Calculated properties

DFT (r2SCAN) gives Y2AlC (#166) a ρ_calc of 4.108 g/cc, a mean nearest-neighbour distance of 2.684 Å, a cell length a of 3.578 Å, a lattice constant c of 23.72 Å and a mean Al-site bond distance (CN = 12) of 3.445 Å.
DFT (r2SCAN) predicts that InSc2Zr (#123) has a ρ_calc of 5.308 g/cc, a mean nearest-neighbour distance of 3.122 Å, a cell length a of 3.343 Å, a lattice constant c of 8.282 Å and a mean In-site bond distance (CN = 12) of 3.182 Å.
DFT (r2SCAN) predicts that ZrTi4MoN6 (P3m1) has a ρ_calc of 6.410 g/cc, a mean nearest-neighbour distance of 2.132 Å, a cell length a of 3.035 Å, a lattice constant c of 15.02 Å and a mean Mo-site bond distance (CN = 6) of 2.186 Å.
hybrid DFT (HSE06) predicts that ScAlPAs (Cc) has a ρ_calc of 3.032 g/cc, a mean nearest-neighbour distance of 2.450 Å, a cell length a of 8.355 Å, a lattice parameter b of 8.361 Å, a lattice constant c of 6.918 Å and a conventional unit-cell parameter β of 126.3 °.
DFT (r2SCAN) gives NbVCo10 (#12) (remark: doubtful) a ρ_calc of 8.915 g/cc, a mean nearest-neighbour distance of 2.460 Å, a cell length a of 7.065 Å, a lattice parameter b of 7.104 Å, a lattice constant c of 5.721 Å and a conventional unit-cell parameter β of 107.9 °.
In the lab, LuTaO4 (phase not stated) shows a density of 9.75 g/cm³. hybrid DFT (HSE06) predicts that LuTaO4 (#36) has a ρ_calc of 8.876 g/cc, a mean nearest-neighbour distance of 1.989 Å, a cell length a of 3.806 Å, a lattice parameter b of 15.40 Å, a lattice constant c of 5.361 Å and a mean Lu-site bond distance (CN = 9) of 2.577 Å.
DFT (r2SCAN) gives Ta2Ge (#140) a ρ_calc of 14.37 g/cc, a mean nearest-neighbour distance of 2.651 Å, a cell length a of 6.191 Å, a lattice constant c of 5.239 Å and a mean Ta-site bond distance (CN = 15) of 3.060 Å.
DFT (r2SCAN) gives Cd3ZnO4 (Pm) a ρ_calc of 6.441 g/cc, a mean nearest-neighbour distance of 2.078 Å, a cell length a of 5.604 Å, a lattice parameter b of 3.491 Å, a lattice constant c of 6.148 Å and a conventional unit-cell parameter β of 90.40 °.